Simulation summary

## AlCuRhNi (No. 25)
MACE-MPA-0 (machine-learned potential) results
remark: without LO-TO splitting
highest phonon wavenumber at q = 0 (without LO–TO splitting): 294 1/cm

## GeSb2STe3 (R3m)
LDA results
remark: without LO-TO splitting
highest phonon wavenumber at q = 0 (without LO–TO splitting): 218 1/cm

## Sn6CuAu5 (No. 12)
MACE-MPA-0 (machine-learned potential) results
remark: without LO-TO splitting
highest phonon wavenumber at q = 0 (without LO–TO splitting): 179 1/cm

## ZrSiC2 (No. 160)
PET-MAD-S 1.6 (machine-learned potential) results
remark: without LO-TO splitting
highest phonon wavenumber at q = 0 (without LO–TO splitting): 777 1/cm

## Pt2GeSi (No. 51)
PBE results
remark: without LO-TO splitting
highest phonon wavenumber at q = 0 (without LO–TO splitting): 323 1/cm

## CuCo (No. 194)
SevenNet-0 (machine-learned potential) results
remark: without LO-TO splitting
highest phonon wavenumber at q = 0 (without LO–TO splitting): 248 1/cm

## Zn2CdMgO4 (No. 156)
MACE-MPA-0 (machine-learned potential) results
remark: without LO-TO splitting
highest phonon wavenumber at q = 0 (without LO–TO splitting): 560 1/cm

## V2CO (No. 166)
PET-OMat-S (machine-learned potential) results
remark: without LO-TO splitting
highest phonon wavenumber at q = 0 (without LO–TO splitting): 576 1/cm

## LaBa2SbO6 (No. 12)
PBE+D3(BJ) results
remark: without LO-TO splitting
highest phonon wavenumber at q = 0 (without LO–TO splitting): 680 1/cm

## NiPt2Fe (No. 47)
PBEsol results
remark: without LO-TO splitting
highest phonon wavenumber at q = 0 (without LO–TO splitting): 239 1/cm

## Ga4PAsSb2 (No. 8)
PBEsol results
remark: without LO-TO splitting
highest phonon wavenumber at q = 0 (without LO–TO splitting): 341 1/cm

## HfTi3N2 (Amm2)
PET-OMAD-S (machine-learned potential) results
remark: without LO-TO splitting
highest phonon wavenumber at q = 0 (without LO–TO splitting): 618 1/cm